Simulation summary

Crystal & Symmetry & System & Functional & Result \\
\hline
Pd3Ni5Si8 & Cm & - & PBE & density of states within about 0.4 eV of the Fermi level 0.298 states/eV per atom \\
WTiO4 & Pmmm, No. 47 & +1.5% (100) biaxial strain & vdW-DF2 & density of states within about 0.4 eV of the Fermi level 0.513 states/eV per atom; energy relative to the unstrained cell 5.306 meV/atom; mean in-plane stress, positive in tension 4.945 GPa \\